Calculated properties

| formula | symmetry | case | theory | result |
|---|---|---|---|---|
| TiVO4 | P-421m, No. 113 | - | HSE06 | max. atomic spin moment ms 0.787 μ_B |
| Cs2NiF6 | Fm-3m, No. 225 | - | vdW-DF-cx | average volume per atom 19 A^3/atom |
| SnSi7 | P-43m, No. 215 | -1% biaxial strain parallel to (001) | MACE-MPA-0 (machine-learned potential) | lowest optical phonon frequency at Γ (imaginary shown as negative) 103.5 cm⁻¹ |
| InAlPAs | R3m, No. 160 | +2% biaxial strain parallel to (0001) | PBEsol | out-of-plane strain ε⊥ for the (0001) orientation -1.116 % |